Calculated properties

We ran r²SCAN+rVV10 on an unsupported 8-cation-layer Hf0.5Zr0.5O2 (112) slab cleaved from the tetragonal P42/nmc phase (indices defined for lattice constants 3.6, 3.6, 5.2 Å, hafnium and zirconium occupying alternate planes, double-sided adsorption with 1 HF per side in a 37 Å² cell) (remark: not checked against measurements; it may have no barrier to the lower form; rough, as the bare film leaves this phase; only metastable) and found that its adsorption energy per HF relative to the bare film (negative if favorable) is -2.512 eV.

When a free-standing (100) film of 8 cation layers cut from tetragonal (P42/nmc) ZrO2 (indexed on a 3.6 × 3.6 × 5.2 Å cell, with 2 × (O replaced by 2 F) on each face per 37 Å² cell) is calculated with LDA on r²SCAN+rVV10 geometries (remark: not checked against measurements; rough, as the bare film leaves this phase), the oxygen-to-fluorine substitution energy of the bare film per O replaced by 2 F (reactant HF, byproduct H2O, negative if favorable) is -2.154 eV.

We ran r²SCAN+rVV10 on a substrate-free HfO2 film with a thickness of 12 cation layers, cut parallel to the (001) plane of the polar Pca21 crystal (polar c axis, F⁻ adsorption on the positive face and F-for-O substitution on the negative face, 1 of each per 26 Å² surface cell) (remark: not checked against measurements; rough, as the bare film leaves this phase) and found that its energy change relative to the clean slab per surface charge pair added, with HF uptake and H2O release (negative if favourable) is -2.472 eV.